* splitting of the silicon model compound SiH(SiH₃)₂-SiH₃ at the Si-Si bond by the OH⁻ anion in water, no extra explicit waters, [etchant] = 1 mol/L, by an associative mechanism: LC-ωPBE-D3(BJ)/SMD//B3LYP-D4 (remark: this method missed its lab check; with so few waters the barrier may be far off) Gibbs free energy barrier at 25 °C (largest rise from the reactants or any preceding minimum) 36.7 kJ/mol, base-10 logarithm of the per-bond Eyring rate in s⁻¹ at 25 °C and an etchant concentration of 1 mol L⁻¹ 6.4
* hydroxyl-covered wurtzite-type ZnO(0001) bearing 5.6 bridge-bonded OH groups per square nanometer, Si atom (bonded to 4 F, and to O of the surface) of intact adsorbed SiF4, at a coverage of 0.92/nm²: PBEsol ΔSCF on r2SCAN+rVV10 geometries (remark: not checked against measurements; the slab has an unscreened polarization field; a bond of the surface opens) Si 2p3/2 binding energy shift relative to Si bonded to 4 F in gas-phase SiF₄ -4.70 eV
* gas-phase dissociative ionization e⁻ + LaCl3(PMe3) → LaCl2(PMe3)⁺ + Cl + 2 e⁻: PBE0-D3(BJ)//ωB97X-D3(BJ) (remark: not checked against measurements) thermochemical threshold E_th(0 K) 10.45 eV
* glassy Al₃O₃N, reaction Al-N + NH3 → Al-NH2 + H-N of one molecule with one Al-N bond, at a 1.92 Å scissile bond chosen as representative, where the attacked aluminum has 2 O and 2 N ligands and the leaving nitrogen binds 4 Al, its other bonds at 100°, 101° and 113° to this one: PBE0-D3(BJ) on r2SCAN+rVV10 geometries (remark: not checked against measurements; a learned potential made the glass; other bonds change too; the search is unsure in glasses with a metal; includes a lasting rearrangement of the glass) insertion energy of the intact molecule from the gas phase to a site beside the bond in the empty glass 1.26 eV
* HCOOH* → COOH* + H* on Mo(110) precovered with 2.9 (CH₃)₃CN/nm², lateral cell area: 1.75 nm²: RPBE//rev-vdW-DF2 (remark: not checked against measurements) surface reaction energy ΔE, each adsorbate in its own cell -0.72 eV
* inward fluorine diffusion at NiAl(100) (Al-terminated), from the most stable adsorbed state of F to its most stable absorbed state at depth ≤ 2.15 Å, at 1.5 atoms/nm²: rev-vdW-DF2 + harmonic transition-state theory (remark: not checked against measurements) log10 k (k in s⁻¹) at 200 °C -35.4, log10 k (k in s⁻¹) at 300 °C -27.2, log10 k (k in s⁻¹) at 400 °C -21.4
* a-InGaO (In:Ga = 1:1), O atom (neighbours Ga at 1.87 Å (which has 4 O), Ga at 1.97 Å (4 O), In at 2.29 Å (5 O), In at 2.54 Å (6 O); 3.96 Å from the defect) at an O vacancy holding one H (charge 0; as H on metal; the missing O was bonded to 3 In and 1 Ga; nearest metals Ga at 1.7 Å, In at 2.2 Å, In at 2.7 Å, In at 2.8 Å and Ga at 3.5 Å): r²SCAN (remark: a learned potential made the glass; this form is never the stable one in HSE06) site-projected s spin magnetisation (PAW sphere) 0.008 electrons, atomic p spin population (PAW sphere) 0.065 electrons
* gaseous MoCl5(NH2), name: amidopentachloromolybdenum: ωB97M-V//ωB97X-D3(BJ) (remark: not checked against measurements) vertical electron affinity 4.25 eV, EA_ad 4.66 eV
* boron nitride (BN) (#216), interstitial Fe, charge state -1, 1 unpaired electron: HSE06 (remark: from a small supercell, whose images affect the defect strongly) on-site IFC of Fe (softest axis) 31.2 eV/Å², intermediate principal value of the onsite force-constant tensor Φ_ii of the iron atom 37.6 eV/Å², on-site force constant of Fe along the stiffest direction 76.4 eV/Å²
* non-crystalline In₂O₃, In atom (neighbours O at 2.09, 2.11, 2.17, 2.25, 2.30 and 2.37 Å; nearest metal In at 3.21 Å), melt-quench model no. 5, without defects: r2SCAN ΔSCF (remark: not checked against measurements; a learned potential made the glass) core-electron binding energy shift ΔCEBE of In 3d from the In mean in the defect-free film -0.13 eV
* H in a subsurface interstitial site below the Si-terminated (101̄1) face of MoSi₂ in its hexagonal form, 1.4 H nm⁻², minimum-energy site for 2.15 Å ≤ depth ≤ 4.3 Å: rev-vdW-DF2 maximum displacement of the host atoms 0.26 Å, host-lattice distortion energy E_dist 0.31 eV
* a Si vacancy near the interface of Si2N2O on Si(001), 5.0 Å into the Si from interface 2, at a site bonded to 4 Si, Fermi level at the VBM of Si, against Si: HISS (remark: one site in one model; a nearby site is lower; a lower state of another sort isn't counted; not checked against measurements) defect formation energy in charge state -1 4.95 eV
* CH₃CH(CH₃)OH* → CH₃CH(CH₂)OH* + H* on Cp-precovered Ir(111) (1.9 Cp/nm²), lateral cell area: 1.61 nm²: harmonic transition-state theory on r2SCAN+rVV10//rev-vdW-DF2 (remark: the same calculation in rev-vdW-DF2 missed its lab check on clean surfaces' barriers; the layer has a lower arrangement that the search missed; may be too fast, as any rise to the separated fragments isn't counted) log₁₀ of the forward rate constant k_f (s⁻¹) at 200 °C 5.5, log₁₀ of the forward rate constant k_f (s⁻¹) at 300 °C 6.6, log₁₀ of the forward rate constant k_f (s⁻¹) at 400 °C 7.4, log10 of the reactive sticking coefficient at 300 °C, neglecting site blocking by the layer -2.6
* a-InZnO (In:Zn = 1:1), O atom (bonded to 3 In and 1 Zn; 3.87 Å from the defect) at an O vacancy (charge 0; the missing O was bonded to 1 In and 3 Zn; nearest metals In at 1.9 Å, Zn at 2.0 Å, Zn at 2.3 Å, Zn at 2.4 Å and In at 2.9 Å): HSE06 on r2SCAN geometries (remark: such values missed their lab check; a learned potential made the glass; it may ionize in a larger cell) NQCC C_Q for ¹⁷O -3.33 MHz
* one Ne atom on free-standing monolayer 1H-MoS2 with two S vacancies, one in each face and as close as they can be, at the transition state for passing through: HSE06-D3(BJ) on r2SCAN+rVV10 geometries (remark: bonds of the sheet break open) total magnetic moment μ_tot (spin contribution) 2 Bohr magnetons, largest antiparallel atomic moment, magnitude in the PAW sphere 1.28 Bohr magnetons, largest magnitude among the atomic moments, PAW sphere 1.63 Bohr magnetons, calculated Γ-point energy gap E_g in a supercell with 79 sheet atoms 1.01 eV
* a-InZnO (In:Zn = 2:1), In atom (bonded to 5 O at 2.09 to 2.24 Å), melt-quench model no. 5, without defects: LAK on r2SCAN geometries (remark: such values missed their lab check, which had only other elements; a learned potential made the glass) ¹¹⁵In quadrupolar coupling constant C_Q 185 MHz